First-principles data

barium strontium silicide BaSrSi₄ (space group P2/m), K_Ba, substituted fraction x = 1/4 by GGA-PBEsol => ΔE_sub 1.39 eV
Zn₃Cd₃S₄Se₂ (space group P3m1), Bi_Cd (site 2 of 3), substituted fraction x = 1/9 by GGA-PBEsol (remark: doubtful) => ΔE_sub 2.13 eV
CdZnSSe (space group R3m), Al substituting for Zn (next to 4 S), 1 in 8 by PBE+D4 (remark: doubtful: it includes the strain energy of another functional's geometry) => ΔE_sub 0.47 eV
MnAu intermetallic (space group Pm3̄m), Cu_Mn, substituted fraction x = 1/16 by MACE-MPA-0 (machine-learned potential) (remark: not the ground state) => ΔE_sub -0.07 eV